BiGaO3 (Cm) by mBJ → CBM effective mass 0.46 m_e
CaZnOTe (P6_3mc) by LDA → CBM effective mass 0.21 m_e
RbIF6 (R-3m) by TM (remark: doubtful) → CBM effective mass 3.47 m_e
Cd2Hg3SSe4 (R3m) by TASK → CBM effective mass 0.05 m_e
KBiHf2O6 (P4mm) by r2SCAN → CBM effective mass 1.37 m_e
ZrW2O8 (C2/m) by rVV10 → CBM effective mass 0.82 m_e
SnSi3Ge6 (Cm) by HSE12 (remark: doubtful) → CBM effective mass 0.14 m_e
SnGe3Se4 (Pm) by TASK → CBM effective mass 0.25 m_e
RbLi2ScAs2 (P-3m1) by LDA → CBM effective mass 0.59 m_e
K3Sr3P2Sb (P-62m) by PBEsol → CBM effective mass 0.13 m_e
Zn2Ga2S5 (P-3m1) by BEEF-vdW → CBM effective mass 0.19 m_e
InAl2GaO6 (Cm) by SOGGA → CBM effective mass 0.29 m_e